bixbyite In2O3 [Ia-3], Mg on In's site, on the 24d site with 6 O neighbours at a mean 2.19 Å | DD-RSH-CAM (remark: a further charge may be stable; this method missed its lab check) | highest stable charge 2 e | lowest stable charge -1 e
gas-phase ligand-exchange reaction TaF5 + GeH4 → TaHF4 + GeH3F | r²SCAN-D4//ωB97X-D3(BJ) (remark: not checked against measurements; the saddle lies below the separated products) | activation enthalpy at 298 K (from separated reactants, singlet path) 94.8 kJ/mol
wurtzite GaN [P63mc], Mo on Ga's site, charge +2, spin 1/2, about Cs symmetry, nucleus: N with 1 Mo at 1.93 Å and 3 Ga at 2.03 Å, 1.93 Å from the atom with the most spin | HSE | net p spin on the atom (in its PAW sphere) 0.012 electrons
pristine iridium (111) substrate, F atom (in F5W; bonded to W, and to Ir of the surface; one of 2 alike) of the adsorbed product of the step WF6 → WF5* + F*, adsorbate coverage of 0.98 per nm² | r²SCAN+rVV10 (remark: the product may have lower forms) | bond length F-W 1.98 Å | bond length F-Ir (to the surface) 2.24 Å | height above the adsorbate-free surface's top heavy atom 2.2 Å